Simulation summary

According to a search for surface states (r2SCAN+rVV10), AgGaTeSe in I212121 (remark: may differ on a face or cut of like energy) has a theoretical reach of empty surface states into the gap of 0.00 eV, a theoretical reach of filled surface states into the gap of 0.00 eV and a theoretical part of the gap that surface states fill of 0.00 eV.

According to DFT-r2SCAN, Hf2TaB6 in P6/mmm has a magnetic moment of 0.0 μB/atom.

At the r2SCAN+rVV10 level, the (101) surface plane of Li2PbGeO4 in I-42m (remark: perhaps lowered by a distortion) shows a surface energy of 1.3 J/m2.

At the r2SCAN+U+rVV10 level, the (101) surface plane of K2MnCl2F4 in I4/mmm shows a semilocal electron affinity of 5.15 eV and a semilocal ionisation energy of 7.54 eV.